Within LAK, rhombohedral ordered In0.5Ga0.5Bi (R-3m) is found to have a N(E) within ~0.2 eV of E_F of 0.564 states/eV per atom and a ⟨v_F⟩ of 9.606 10⁵ m/s.

Within r2SCAN+SOC, rhombohedral Nb4WSi5 (R-3m) is found to have a N(E) within ~0.2 eV of E_F of 0.601 states/eV per atom.

Within DFT-PBEsol, rhombohedral Na2Sb2O3S3 (R3) is found to have a N(E) within ~0.2 eV of E_F of 0.152 states/eV per atom.

trigonal ScGe2BiSe5 (P3m1) (+1% biaxial strain in the (0001) plane) was studied in rev-vdW-DF2 (remark: doubtful: the average over energy may be far from the value at the Fermi level itself, and can even change the other way), where its N(E) within ~0.2 eV of E_F equals 0.205 states/eV per atom.

NbTa2O6 (P-3m1) (+1.2% biaxial strain in the (0001) plane) was studied in revPBE, where its N(E) within ~0.2 eV of E_F equals 0.501 states/eV per atom.

Ga2B3N4As (R3m) (+2.4% biaxial strain in the (0001) plane, other dimensions held) was studied in DFT-PBE, where its N(E) within ~0.2 eV of E_F equals 0.122 states/eV per atom.

In experiments on unstrained CrSb (P63/mmc), the ordered moment is 2.7 μB (for Cr, 298 K, neutron diffraction). NiAs-type chromium antimonide (P63/mmc) (+2% uniaxial strain along [11-20], other dimensions held) was studied in DFT (LDA), where its N(E) within ~0.2 eV of E_F equals 0.582 states/eV per atom, its ⟨v_F⟩ equals 4.524 10⁵ m/s, its spin polarisation of the electronic states near the Fermi level equals 31.79 % and its largest local spin magnetic moment μ_spin equals 3.038 μB.

Within revPBE, tetragonal SrAl4 (I4/mmm) (+3% biaxial strain in the (110) plane) is found to have a N(E) within ~0.2 eV of E_F of 0.293 states/eV per atom.

B11 ZrAg (P4/nmm) (-1.5% biaxial strain in the (100) plane, other dimensions held) was studied in DFT-PBEsol, where its N(E) within ~0.2 eV of E_F equals 0.548 states/eV per atom, its ⟨v_F⟩ equals 5.041 10⁵ m/s, its strain energy equals 7.490 meV/atom and its average in-plane stress (tensile positive) equals -4.286 GPa.

Within DFT-PBE, trigonal ordered NbS1.5Se0.5 (P3m1) is found to have a N(E) within ~0.2 eV of E_F of 0.868 states/eV per atom.

Within WC, LaLuH6 (R-3m) (remark: doubtful) is found to have a N(E) within ~0.2 eV of E_F of 0.040 states/eV per atom.

cubic NiTi2 (Fm-3m) was studied in DFT-PBEsol, where its N(E) within ~0.2 eV of E_F equals 1.795 states/eV per atom, its ⟨v_F⟩ equals 2.177 10⁵ m/s, its G_VRH equals 10.80 GPa, its Young's modulus (Voigt–Reuss–Hill average) equals 31.51 GPa, its c11 equals 165.2 GPa and its c12 equals 111.1 GPa.